{"formula": "one adsorbed Hf atom on an Ag(111) substrate", "xc": "RPBE", "remark": "the same calculation in r2SCAN+rVV10 missed its lab check on barriers; functionals disagree on its spin", "hopping diffusion barrier in the easiest direction [eV]": 0.031}
{"formula": "amorphous SiO2 with an amorphous HfO2 overlayer", "case": "Hf atom (bonded to 2 H at 1.88 to 1.92 Å and 5 O at 2.01 to 2.33 Å; bonded to the added H; 1.4 Å into the amorphous HfO2 from the interface) at an O vacancy with added 2 H (charge -2; 1.1 Å into the amorphous HfO2 from the interface) in a stack", "xc": "PBEsol ΔSCF on HSE06 geometries", "remark": "atoms' shifts narrowly missed their lab check; one small model of the interface; the frozen core made Hf's shifts 21% too large in test molecules", "core-level Hf 4f binding-energy shift (relative to the mean line inside the amorphous HfO2 without the defect) [eV]": -1.54, "initial-state part of the Hf 4f shift (relative to the mean line inside the amorphous HfO2 without the defect) [eV]": -1.29, "final-state (screening) part of the Hf 4f shift (relative to the mean line inside the amorphous HfO2 without the defect) [eV]": -0.25}
{"formula": "(111) facet of In2O3 in the bixbyite structure, hydroxylated to 3.4 bridging OH per nm²", "case": "O atom (in HO2; bonded to H and O, and to In of the surface) of the adsorbed product of the step OH* + H2O2 → OOH* + H2O, adsorbate coverage of 0.56 per nm²", "xc": "HSE06 ΔSCF on r²SCAN+rVV10 geometries", "remark": "not checked against measurements; the product may have lower forms; less sure, as electrons probably drifted into a level that the hole pulls down", "core-level O 1s binding-energy shift (relative to O bonded to H and O in gaseous H2O2) [eV]": -2.58}
{"formula": "zinc-blende indium phosphide", "sg": "F-43m", "case": "Bi-for-In substitution (BiIn), q = 0", "xc": "r²SCAN", "Bader charge of P (mean over 4 atoms 2.7 Å from the defect's centre) [e]": -0.84, "Bader charge of In (mean over 12 atoms 4.2 Å from the defect's centre) [e]": 0.82, "Bader charge of P (mean over 4 atoms 4.9 Å from the defect's centre) [e]": -0.82}
{"formula": "low quartz (silica)", "case": "F-vacancy pair (FO–VO), spin-polarized, total moment 1 μB at charge state +2 and 0 μB at charge state +1, not the lowest-energy structure but a metastable one at charge state +2", "xc": "r²SCAN", "remark": "one charge is never the lowest (negative U); the pair isn't bound at some charges; one charge would lose its carrier to a band", "mass-weighted displacement ΔQ between the charge states (+2/+1) [amu^½ Å]": 3.94, "largest displacement of an atom between the charge states (+2/+1) [Å]": 0.42}
{"formula": "reaction Cu(hfac)(cod)(g) + 2 Al(CH3)3(g) → CuAl(s) + Al(hfac)(CH3)2(g) + 1/2 cod(g) + 1/2 cyclo[CHCHCHCHCHCHCHCH](g) + 1/2 C2H4(g) + 3 CH4(g)", "case": "cod: 1,5-cyclooctadiene, hfac: hexafluoroacetylacetonate", "xc": "ωB97M-V with measured sublimation enthalpies and rev-vdW-DF2's formation energy of the solid", "remark": "this method missed its lab check", "reaction enthalpy at 298 K [eV]": -2.49}
{"formula": "*N2O → *N2 + *O on Mo(110) predosed with chlorine to 8.9 atoms nm⁻²", "case": "cell cross-section 1.12 nm^2", "xc": "rev-vdW-DF2", "remark": "this method missed its lab check on clean surfaces' barriers; the barrier may be far too high, as the path may not begin at the reactant's lowest pose; the layer rearranges into a higher form than its reference, and a lower one may exist", "energy of the transition state relative to the gas-phase reactant [eV]": -0.59}
{"formula": "layered hexagonal phase of AlN containing indium at 16.7% and gadolinium at 16.7% of the cation sites, constrained to stay flat", "case": "fully relaxed, single Al32In8Gd8N48 SQS", "xc": "r²SCAN+rVV10", "remark": "the same calculation in HSE06 missed its lab check; 4f levels left out", "calculated band gap (counting any defect levels) [eV]": 1.94}
{"formula": "clean, dimerized Si0.5Ge0.5(100) with p(2x2) dimer buckling", "case": "C atom (in C2H5; bonded to 2 H and C, and to Si of the surface) of reacted GaEt3 (split into C4H10Ga (on Ge) and C2H5 (on Si)), adsorbate coverage of 0.82 per nm²", "xc": "r²SCAN ΔSCF on r²SCAN+rVV10 geometries", "remark": "its lab check passed, but had no case like this; one random arrangement of the alloy; other products may be lower", "core-level C 1s binding energy (from the vacuum level of the adsorbate-free surface, calibrated to one measured line) [eV]": 288.86}
{"formula": "gaseous CrO2(NMe2)2", "case": "name: bis(dimethylamido)dioxochromium", "xc": "r²SCAN-D4//ωB97X-D3(BJ)", "remark": "not checked against measurements; the double hybrid and the other functionals disagree", "vertical ionization energy [eV]": 7.70, "adiabatic ionization energy [eV]": 7.39, "vertical electron affinity [eV]": 0.61, "adiabatic electron affinity [eV]": 1.59, "anion vertical detachment energy [eV]": 2.04}
{"formula": "Al2O3/GaN(0001) interface", "case": "O atom (bonded to 1 H at 0.97 Å and 2 Al at 1.81 to 2.01 Å; bonded to the added H; 2.9 Å into the amorphous Al2O3 from the interface at the Ga face (0001) of GaN) at interstitial H (charge +1; 2.6 Å into the amorphous Al2O3 from the interface at the Ga face (0001) of GaN) in a stack", "xc": "PBEsol ΔSCF on HSE06 geometries", "remark": "atoms' shifts narrowly missed their lab check; one small model of the interface; the glass has partly ordered", "core-level O 1s binding-energy shift (relative to the same atom without the defect) [eV]": 2.40, "initial-state part of the O 1s shift (relative to the same atom without the defect) [eV]": 2.16, "final-state (screening) part of the O 1s shift (relative to the same atom without the defect) [eV]": 0.24}
{"formula": "EtNH2 adsorbed on bare monoclinic HfO2(-111)", "case": "intact molecule, surface coverage 0.76 nm^-2", "xc": "r²SCAN+rVV10", "adsorption energy (negative if bound) [eV]": -1.69}
{"formula": "gaseous RuCl", "case": "name: ruthenium monochloride", "xc": "G0W0@ωB97X-D3(BJ)//ωB97X-D3(BJ)", "remark": "not checked against measurements", "binding energy of occupied level 1 (counted from the highest, with levels of like energy grouped) [eV]": 8.2, "binding energy of occupied level 2 (counted from the highest, with levels of like energy grouped) [eV]": 9.1, "binding energy of occupied level 3 (counted from the highest, with levels of like energy grouped) [eV]": 10.2, "binding energy of occupied level 4 (counted from the highest, with levels of like energy grouped) [eV]": 10.6, "binding energy of occupied level 5 (counted from the highest, with levels of like energy grouped) [eV]": 11.4, "binding energy of occupied level 6 (counted from the highest, with levels of like energy grouped) [eV]": 11.5}
{"formula": "gas-phase dissociative electron attachment e⁻ + SiMe2(NHtBu) → SiMe2 + NHtBu⁻", "xc": "CCSD(T)//ωB97X-D3(BJ)", "remark": "not checked against measurements", "thermochemical threshold energy at 0 K [eV]": 2.36}
{"formula": "Ga-Zn-O in the amorphous phase (Ga:Zn at. ratio 1:2)", "case": "O atom (bonded to 1 Ga and 2 Zn; 1.52 Å from the defect) at interstitial H (charge +1; as a hydroxyl; nearest metals Ga at 2.2 Å, Ga at 2.4 Å, Zn at 2.5 Å, Zn at 2.7 Å and Zn at 2.9 Å)", "xc": "r²SCAN", "remark": "not checked against measurements; a learned potential made the glass; without the cell's charged background, about 0.2 eV higher per unit of positive charge; with the core hole its sign may differ", "initial-state O 1s binding-energy shift (relative to its element's mean in the defect-free film) [eV]": -0.04, "initial-state O 1s binding-energy shift (relative to the same atom without the defect) [eV]": 0.63}
{"formula": "surface step (CH3)2NNH2* → N(CH3)2* + NH2* on Rh (111) precovered by 1.9 (EtCp) per nm²", "case": "cell cross-section 1.57 nm^2", "xc": "harmonic transition-state theory on optB88-vdW//rev-vdW-DF2", "remark": "the same calculation in rev-vdW-DF2 missed its lab check on clean surfaces' barriers; may be too fast, as any rise to the separated fragments isn't counted", "log10 of the forward rate constant in s⁻¹ (200 °C)": 11.2, "log10 of the forward rate constant in s⁻¹ (300 °C)": 11.5, "log10 of the forward rate constant in s⁻¹ (400 °C)": 11.8}
{"formula": "SnSSe (Se-Sn-S from the bottom) on SnS2 bilayer as its top layer slides from the AbC AbC into the AbC BcA stacking", "case": "stacking sequence read from the bottom up, capital letters denote anions, lattice-matched by strain", "xc": "optB86b-vdW", "remark": "not checked against measurements; sensitive to the choice of valence shells", "interlayer binding energy (in AbC AbC stacking) [meV/Å²]": 20.46, "sliding barrier (out of AbC AbC stacking) [meV per unit cell]": 27.26, "sliding barrier per area (out of AbC AbC stacking) [meV/Å²]": 2.288, "sliding barrier (out of AbC BcA stacking) [meV per unit cell]": 8.36, "peak interlayer shear stress (out of AbC AbC stacking) [MPa]": 454}
{"formula": "layered hexagonal (held flat) Zn0.67Mg0.33O with Se on 2.08% of the anion sites", "case": "stress-free, one quasi-random Zn32Mg16O47Se cell", "xc": "DFT-LDA", "remark": "not checked against measurements", "lattice constant a [Å]": 3.415, "lattice constant c [Å]": 4.357}
{"formula": "iridium oxide", "sg": "P4_2/mnm", "case": "vacancy-mediated Cr diffusion, at an Ir lattice site with a paired Ir vacancy, rich limits bounded by the pure elements or by spontaneously forming vacancies, no competing compounds included", "xc": "r²SCAN", "remark": "this method missed its lab check; diffusion in real samples may be far faster", "activation energy of diffusion with equilibrium vacancies (Ir-rich) [eV]": 8.65, "activation energy of diffusion with equilibrium vacancies (O-rich) [eV]": 5.79}
{"formula": "wurtzite aluminum nitride", "sg": "P6_3mc", "case": "Li-O pair (LiAl–ON), charge 0, spin 1/2, about Cs symmetry, nucleus: N with 4 Al at 1.89 to 1.91 Å, 2.89 Å from the atom with the most spin, mean of 2 alike", "xc": "r²SCAN on HSE06 geometries", "remark": "in a test radical the isotropic part was over 25% off the all-electron value", "isotropic ¹⁴N hyperfine coupling a [MHz]": 4.21, "axial ¹⁴N hyperfine coupling b (A∥ = a + 2b) [MHz]": 2.69}
{"formula": "beta-gallium oxide", "sg": "C2/m", "case": "O self-interstitial (O_i), spin-polarized, total moment 0 μB at charge state 0 and 1 μB at charge state -1, not the lowest-energy structure but a metastable one at charge state 0", "xc": "DD-r²SCAN", "remark": "a lower electronic state was found; one charge is never the lowest (negative U); one vibration describes it poorly; the host also self-traps holes; such values missed their lab check", "emission width at 0 K (hole capture at charge -1) [eV]": 0.48}
{"formula": "a-InGaZnO (In:Ga:Zn = 1:3:2)", "case": "Ga atom (bonded to 4 O; 3.35 Å from the defect) at interstitial H (charge -1; as H on metal; nearest metals Ga at 1.6 Å, Zn at 2.3 Å, Zn at 2.4 Å, Ga at 2.7 Å and Zn at 3.1 Å)", "xc": "r²SCAN", "remark": "not checked against measurements; a learned potential made the glass; usually not the lowest form at this charge; without the cell's charged background, about 0.2 eV higher per unit of positive charge; with the core hole its sign may differ", "initial-state Ga 1s binding-energy shift (relative to its element's mean in the defect-free film) [eV]": 0.00, "initial-state Ga 1s binding-energy shift (relative to the same atom without the defect) [eV]": 0.06}
{"formula": "rhombohedral perovskite lanthanum aluminate", "case": "Sn-for-Al substitution (SnAl), lowest formation energy configuration for each q", "xc": "r²SCAN", "remark": "rough, as the host's stress is far from linear; not checked against measurements", "lowest principal value of the elastic dipole (positive if it expands the crystal) (charge -1, Fermi level at the valence band top) [eV]": 14.0, "middle principal value of the elastic dipole (positive if it expands the crystal) (charge -1, Fermi level at the valence band top) [eV]": 25.8, "highest principal value of the elastic dipole (positive if it expands the crystal) (charge -1, Fermi level at the valence band top) [eV]": 47.0}
{"formula": "sapphire (alumina)", "case": "C-vacancy pair (CO–VO), spin-polarized, total moment 1 μB at charge state -1 and 0 μB at charge state -2, not the lowest-energy structure but a metastable one at charge state -2", "xc": "DD-r²SCAN", "remark": "such values missed their lab check", "emission width at 0 K (electron capture at charge -1) [eV]": 0.70, "emission width at 0 K (hole capture at charge -2) [eV]": 0.59}